Calculated properties

AuCu3Sn4 (space group C2/m, No. 12)
functional: DFT (LDA)
remark: doubtful: it includes the strain energy of another functional's geometry
enthalpy of formation: -0.08 eV atom⁻¹

GeO4Si (space group Cmmm, No. 65)
functional: DFT-PBEsol
V/N: 8.7 Å³ per atom

cubic Laves phase LaNi2, under biaxial strain of -4.5% in the (001) plane
functional: PET-OMAD-S (machine-learned potential)
strain energy per atom: 24.96 meV per atom
average of the two in-plane principal stresses (tension taken as positive): -6.378 GPa

Hg2SSe (space group P-4m2, No. 115), +1% uniaxial strain parallel to [001]
functional: PET-MAD-S 1.6 (machine-learned potential)
lowest q = 0 optical phonon frequency ν_opt (minus sign if imaginary): 23.46 cm⁻¹

rhombohedral tungsten disulfide
functional: rev-vdW-DF2
unit cell dimension a: 3.172 angstrom
length of lattice vector c: 18.54 angstrom
crystallographic density Dx: 7.643 g/cc
average distance from each atom to its closest neighbor: 2.416 angstrom
shortest W–X distance (X any atom): 2.416 angstrom
observed: a = 3.162, c = 18.5 Å (3R), density = 7.73 g/cm³ (3R)

BiLaO6Ru2 (space group R32, No. 155)
functional: DFT (LDA)
remark: doubtful: it includes the strain energy of another functional's geometry
enthalpy of formation: -1.91 eV atom⁻¹

cerium tritelluride (CeTe3), two-dimensional structure, +2% in-plane biaxial strain
functional: DFT-HSE06
remark: doubtful: this k-mesh is coarse for a metal
work function φ: 5.20 eV

Au4GaPb (space group R3), at 12 GPa
functional: DFT-PBEsol
DOS near EF (about ±0.2 eV): 0.298 states/eV per atom